According to DFT-r2SCAN, HfZr7O16 (hafnium zirconium oxide) [P1, No. 1] has a V/N of 11.4 Å3/atom.
According to r2SCAN+rVV10, the (101) surface of BaZnSbF [P4/nmm] has a surface energy σ of 0.63 J/m^2.
As measured, GaP0.25As0.75 (alloy, F-43m) has an electronic permittivity of 10.291 (single crystal, 300 K, infrared optical measurement). At the DFT-r2SCAN level, Ga4As3P [P-43m, No. 215] shows an ε_elec from r2SCAN of 10.95.
At the r2SCAN+rVV10 level, BiGe4Te5 [Immm, No. 71] shows a mass density of 6.86 g cm⁻³, a ΔE vs. competing phases of 121 meV per atom, a cohesive energy Ec of 3.13 eV per atom and a DOS(EF) of 0.37 per eV per atom.
According to r2SCAN+rVV10, BaCu [P63/mmc] has a mass density of 4.79 g cm⁻³, a ΔE vs. competing phases of -14 meV per atom, a cohesive energy Ec of 3.20 eV per atom and a DOS(EF) of 0.51 per eV per atom.
According to DFT-r2SCAN, the (11-20) face of intermetallic Zr5CdBi3 [P6_3/mcm, No. 193] has a surface energy σ of 1.15 J/m^2.
At the r2SCAN, harmonic level, Al2SiTe [I-42d] shows a min ω_opt(Γ) (r2SCAN, < 0 if imaginary) of 81 1/cm, a highest Γ-point phonon frequency without LO-TO splitting (r2SCAN) of 470 1/cm, a lowest phonon frequency at cell-doubling wave vectors from r2SCAN (negative values denote imaginary modes) of 62 1/cm, a softest unstable phonon frequency calculated with the r2SCAN functional (negative, or 0 if there is none) of 0 1/cm, a highest frequency in the r²SCAN phonon dispersion of 486 1/cm and a r²SCAN mean phonon frequency of 233 1/cm.
According to r2SCANh, a neutral Te vacancy defect in Al2GeTe [I-42d, No. 122] (Te-rich limit) has a formation enthalpy of 4.13 eV.
At the DFT-HSE06 level, Zn3Al2S6 (zinc aluminum sulfide) [C2, No. 5] shows a theoretical minimum direct band gap of 3.73 eV, a mass density of 3.24 g cm⁻³ and a ΔE vs. competing phases of 26 meV per atom.
According to DFT-r2SCAN, Zr5Pb3As (zirconium lead arsenide) [P6_3/mcm, No. 193] has an E_form of -0.66 eV per atom.
According to DFT-r2SCAN, intermetallic ZrIr [Cmcm, No. 63] has a mass density of 12.86 g cm⁻³, a ΔE vs. competing phases of -124 meV per atom, a cohesive energy Ec of 7.38 eV per atom and a DOS(EF) of 0.33 per eV per atom.
At the revTPSS level, ZnTi6N4 (zinc titanium nitride) [Cmcm, No. 63] shows an E_form of -1.46 eV per atom.
According to r2SCAN+rVV10, Cs2Li2ZrS4 [C222] has a mass density of 3.26 g cm⁻³, a ΔE vs. competing phases of 53 meV per atom and a cohesive energy Ec of 4.21 eV per atom.
According to DFT-r2SCAN, ScCu4P2 (scandium copper phosphide) [P4_2/mnm, No. 136] has a theoretical energy gap of 0.00 eV.
According to RPBE, the (010) face of MnFeB3 (manganese iron boride) [Cmcm, No. 63] (remark: on (010), next to B and Fe) has a DFT-RPBE energy of side-by-side N2 dissociation products of 0.38 eV.
According to r2SCAN+rVV10, Ag2ZrTe3 (silver zirconium telluride) [C2/m, No. 12] has an E_form of -0.56 eV per atom.
At the the study of doping limits (r2SCAN+rVV10, against HSE06's band edges) level, ZnAlSbTe [R3m] shows an n-type Fermi-level pinning position below the conduction band edge of 0.76 eV.
According to DFT-r2SCAN, an isolated Pt solute atom in Hf5ZrN6 (hafnium zirconium nitride) [C2/m, No. 12] has a solution enthalpy ΔH_sol of platinum of 2.40 eV, a solution energy of Pt at the solubility limit of 3.24 eV and a Pt solute misfit volume ΔV of 5.6 Å^3.
At the PBE0 level, Ca3La2Ag3ScF18 [P3, No. 143] shows an E_form of -3.50 eV per atom.
According to DFT-r2SCAN, Ba2UO5 (barium uranium oxide) [C2/c, No. 15] has an E_form of -3.37 eV per atom.
At the the Bethe-Salpeter equation (on r2SCAN's bands, from HSE06's gap) level, Cs2CaH4 (cesium calcium hydride) [I4/mmm, No. 139] (gap: HSE06) shows a first bright exciton energy (based on the HSE06 gap) of 3.24 eV.
According to DFT-HSE06, Mg3HgTe4 (magnesium mercury telluride) [I-42m, No. 121] has a theoretical minimum direct band gap of 2.24 eV and a theoretical fundamental gap including spin–orbit effects of 1.96 eV.
At the r2SCAN+rVV10 level, a neutral Mg vacancy in MgSnBi2 [I-42d] shows a vacancy-induced Δμ_tot of 0.00 Bohr magnetons.
At the DFT-r2SCAN level, Y3ReC3 (yttrium rhenium carbide) [Cmcm, No. 63] shows a mass density of 6.91 g cm⁻³, a ΔE vs. competing phases of -10 meV per atom, a cohesive energy Ec of 6.64 eV per atom and a DOS(EF) of 0.40 per eV per atom.
According to DFT-r2SCAN, intermetallic MnGaSn [I4/mmm, No. 139] has a γ (most stable face and termination) of 0.65 J/m^2 and a Φ (lowest-energy face, lowest-energy termination) of 4.20 eV.
At the RPA on RPBE's orbitals, for r2SCAN+rVV10's lowest face level, BaSr3Sb2O [I4mm] shows a surface formation energy calculated within the random-phase approximation (RPA) of 0.47 J/m^2.
At the DFT-r2SCAN level, the (10-11) surface of AgSn2P [R-3m] shows a work function of 4.07 eV.
According to DFT-HSE06, Rb2SiP2 [Ibam] has a V/N of 30.0 Å3/atom.
According to DFT-r2SCAN, Heusler LiAg2In has a modulus of rigidity (G) of 20 GPa and an elastic modulus of 54 GPa.
According to DFT-r2SCAN, the (10-10) face of Zr6FeTe2 (zirconium iron telluride) [P-62m, No. 189] has a work function of 3.50 eV.
At the DFT-r2SCAN level, Ag16Cu8RhO4(PO4)7 [P1, No. 1] shows a V/N of 12.8 Å3/atom.
At the DFT-r2SCAN level, BaCaGa4O8 (barium calcium gallium oxide) [Imm2, No. 44] shows an incompressibility of 92 GPa.